formula	symmetry	functional	result
TlHgO	C2/m	r2SCAN+rVV10	zz component of the Hg electric-field-gradient tensor in its principal axis system -73.7 ×10²¹ V/m²; asymmetry parameter η of the Hg EFG tensor 0.05; Hg quadrupolar coupling magnitude 690 MHz; highest nuclear quadrupole resonance frequency of mercury 345 MHz
YAuO3	Pbcm	r²SCAN	zz component of the Au electric-field-gradient tensor in its principal axis system 21.3 ×10²¹ V/m²; asymmetry parameter η of the Au EFG tensor 0.02; Au quadrupolar coupling magnitude 282 MHz; highest nuclear quadrupole resonance frequency of gold 141 MHz
NpPtGa5	P4/mmm	r²SCAN	zz component of the Pt electric-field-gradient tensor in its principal axis system -3.80 ×10²¹ V/m²; asymmetry parameter η of the Pt EFG tensor 0.58
TlAuSnTe2	P2/c	r2SCAN+rVV10	zz component of the Au electric-field-gradient tensor in its principal axis system 30.9 ×10²¹ V/m²; asymmetry parameter η of the Au EFG tensor 0.74; Au quadrupolar coupling magnitude 408 MHz; highest nuclear quadrupole resonance frequency of gold 222 MHz
HgCd5Br12	C2/m	r2SCAN+rVV10	zz component of the Hg electric-field-gradient tensor in its principal axis system 1.82 ×10²¹ V/m²; asymmetry parameter η of the Hg EFG tensor 0.06; Hg quadrupolar coupling magnitude 17.0 MHz; highest nuclear quadrupole resonance frequency of mercury 8.51 MHz
Hf3Co2IrGa3	P-62m	r²SCAN	zz component of the Ir electric-field-gradient tensor in its principal axis system 40.8 ×10²¹ V/m²; asymmetry parameter η of the Ir EFG tensor 0.00; Ir quadrupolar coupling magnitude 805 MHz; highest nuclear quadrupole resonance frequency of iridium 402 MHz
Ba2Pd2Au	Immm	r²SCAN	zz component of the Au electric-field-gradient tensor in its principal axis system -35.6 ×10²¹ V/m²; asymmetry parameter η of the Au EFG tensor 0.57; Au quadrupolar coupling magnitude 470 MHz; highest nuclear quadrupole resonance frequency of gold 248 MHz
AuHf4N3	P6_3/mmc	r²SCAN	zz component of the Au electric-field-gradient tensor in its principal axis system -52.1 ×10²¹ V/m²; asymmetry parameter η of the Au EFG tensor 0.00; Au quadrupolar coupling magnitude 690 MHz; highest nuclear quadrupole resonance frequency of gold 345 MHz
CaPt4Bi12	Im-3	r2SCAN+rVV10	zz component of the Pt electric-field-gradient tensor in its principal axis system 1.21 ×10²¹ V/m²; asymmetry parameter η of the Pt EFG tensor 0.00
Sr2AuAl3	Fmmm	r²SCAN	zz component of the Au electric-field-gradient tensor in its principal axis system 46.0 ×10²¹ V/m²; asymmetry parameter η of the Au EFG tensor 0.04; Au quadrupolar coupling magnitude 608 MHz; highest nuclear quadrupole resonance frequency of gold 304 MHz
La5Pt4AuAl15	I4mm	r²SCAN	zz component of the Au electric-field-gradient tensor in its principal axis system 1.09 ×10²¹ V/m²; asymmetry parameter η of the Au EFG tensor 0.00; Au quadrupolar coupling magnitude 14.4 MHz; highest nuclear quadrupole resonance frequency of gold 7.20 MHz
BaAu2SnBi	P2_1/m	r2SCAN+rVV10	zz component of the Sn electric-field-gradient tensor in its principal axis system -1.19 ×10²¹ V/m²
AuSnSbTe3	P2_1/m	r2SCAN+rVV10	zz component of the Au electric-field-gradient tensor in its principal axis system -9.09 ×10²¹ V/m²; asymmetry parameter η of the Au EFG tensor 0.96; Au quadrupolar coupling magnitude 120 MHz; highest nuclear quadrupole resonance frequency of gold 68.7 MHz
FeRuIr2	P4/mmm	r²SCAN	zz component of the Ir electric-field-gradient tensor in its principal axis system 5.00 ×10²¹ V/m²; asymmetry parameter η of the Ir EFG tensor 0.00; Ir quadrupolar coupling magnitude 98.7 MHz; highest nuclear quadrupole resonance frequency of iridium 49.3 MHz
CaLaAl	C2/m	r²SCAN	zz component of the Ca electric-field-gradient tensor in its principal axis system -1.31 ×10²¹ V/m²; asymmetry parameter η of the Ca EFG tensor 0.88; Ca quadrupolar coupling magnitude 1.30 MHz; highest nuclear quadrupole resonance frequency of calcium 0.255 MHz; zz component of the La electric-field-gradient tensor in its principal axis system 11.8 ×10²¹ V/m²; asymmetry parameter η of the La EFG tensor 0.02
MnFe14Ir	Cmmm	r²SCAN	zz component of the Ir electric-field-gradient tensor in its principal axis system -2.67 ×10²¹ V/m²; asymmetry parameter η of the Ir EFG tensor 0.90
TaPtSi	Pnma	r²SCAN	zz component of the Si electric-field-gradient tensor in its principal axis system 0.87 ×10²¹ V/m²
Ag5HgCl12	P-1	r2SCAN+rVV10	zz component of the Hg electric-field-gradient tensor in its principal axis system 29.9 ×10²¹ V/m²; asymmetry parameter η of the Hg EFG tensor 0.19; Hg quadrupolar coupling magnitude 279 MHz; highest nuclear quadrupole resonance frequency of mercury 141 MHz
La12YMg3	P4/mmm	r²SCAN	zz component of the Y electric-field-gradient tensor in its principal axis system -1.18 ×10²¹ V/m²
Gd3Mg3HgGa2	P-62m	r²SCAN	zz component of the Hg electric-field-gradient tensor in its principal axis system -2.95 ×10²¹ V/m²; asymmetry parameter η of the Hg EFG tensor 0.65; Hg quadrupolar coupling magnitude 27.6 MHz; highest nuclear quadrupole resonance frequency of mercury 14.7 MHz
Pu2Pt	Pnma	r²SCAN	zz component of the Pt electric-field-gradient tensor in its principal axis system -11.7 ×10²¹ V/m²; asymmetry parameter η of the Pt EFG tensor 0.33
Pt2CoAl	I4/mmm	r²SCAN	zz component of the Pt electric-field-gradient tensor in its principal axis system 15.2 ×10²¹ V/m²; asymmetry parameter η of the Pt EFG tensor 0.00
PbOsBr6	C2/c	r2SCAN+rVV10	zz component of the Os electric-field-gradient tensor in its principal axis system 25.4 ×10²¹ V/m²; asymmetry parameter η of the Os EFG tensor 0.21; Os quadrupolar coupling magnitude 527 MHz; highest nuclear quadrupole resonance frequency of osmium 265 MHz
Mg5PtAu2	Pbam	r²SCAN	zz component of the Pt electric-field-gradient tensor in its principal axis system -5.82 ×10²¹ V/m²; asymmetry parameter η of the Pt EFG tensor 0.07; zz component of the Au electric-field-gradient tensor in its principal axis system 7.49 ×10²¹ V/m²; asymmetry parameter η of the Au EFG tensor 0.61; Au quadrupolar coupling magnitude 99.0 MHz; highest nuclear quadrupole resonance frequency of gold 52.5 MHz
Zr2IrAl8	P4/mmm	r²SCAN	zz component of the Ir electric-field-gradient tensor in its principal axis system 12.5 ×10²¹ V/m²; asymmetry parameter η of the Ir EFG tensor 0.00; Ir quadrupolar coupling magnitude 246 MHz; highest nuclear quadrupole resonance frequency of iridium 123 MHz
Nb14IrPd	Cmmm	r²SCAN	zz component of the Ir electric-field-gradient tensor in its principal axis system 24.8 ×10²¹ V/m²; asymmetry parameter η of the Ir EFG tensor 0.27; Ir quadrupolar coupling magnitude 489 MHz; highest nuclear quadrupole resonance frequency of iridium 247 MHz
Cu6Au2Ga	C2/m	r²SCAN	zz component of the Au electric-field-gradient tensor in its principal axis system -15.0 ×10²¹ V/m²; asymmetry parameter η of the Au EFG tensor 0.48; Au quadrupolar coupling magnitude 198 MHz; highest nuclear quadrupole resonance frequency of gold 103 MHz
Li2MgIr	P-43m	r²SCAN	zz component of the Ir electric-field-gradient tensor in its principal axis system 0.64 ×10²¹ V/m²; asymmetry parameter η of the Ir EFG tensor 0.00; Ir quadrupolar coupling magnitude 12.6 MHz; highest nuclear quadrupole resonance frequency of iridium 6.28 MHz
V4AuInC2	P-6m2	r²SCAN	zz component of the C electric-field-gradient tensor in its principal axis system 0.07 ×10²¹ V/m²
Ti2Pd3Pt	Cmmm	r²SCAN	zz component of the Pt electric-field-gradient tensor in its principal axis system -9.98 ×10²¹ V/m²; asymmetry parameter η of the Pt EFG tensor 0.34
YPtAl11	C2/m	r²SCAN	zz component of the Pt electric-field-gradient tensor in its principal axis system 4.40 ×10²¹ V/m²; asymmetry parameter η of the Pt EFG tensor 0.81
YIrGa5	P4/mmm	r²SCAN	zz component of the Ir electric-field-gradient tensor in its principal axis system 4.92 ×10²¹ V/m²; asymmetry parameter η of the Ir EFG tensor 0.00; Ir quadrupolar coupling magnitude 97.2 MHz; highest nuclear quadrupole resonance frequency of iridium 48.6 MHz